Simulation summary

Q: What does RPBE ΔSCF on r2SCAN+rVV10 geometries give for a surface Al atom (bonded to 6 Ni and 2 Al, and to F of the adsorbate; 0.1 Å above the adsorbate-free surface's top heavy atom) beside reacted hexafluorobutadiene (split into 2 × F (on Al) and C4F4 (on Al and Ni)) on bare NiAl(110) (coverage 1.08 per nm²) (remark: its lab check passed, but had no case like this; other products may be lower)?
A: The Al 2p3/2 CLS relative to the substrate component is 0.40 eV.

Task: estimate the RPBE ΔSCF on r2SCAN+rVV10 geometries result for a surface Al atom (bonded to 6 Ru and 4 Al, and to 2 Co of the adsorbate; 0.1 Å below the adsorbate-free surface's top heavy atom) beside reacted dicobalt hexacarbonyl tert-butylacetylene (split into C10H9Co2O4 (on Al and Ru), 2 × CO (on Ru) and H (on Ru)) on clean (110) surface of RuAl (coverage 1.00 per nm²) (remark: its lab check passed, but had no case like this; other products may be lower).
Answer: Al 2p3/2 CLS relative to the substrate component 0.39 eV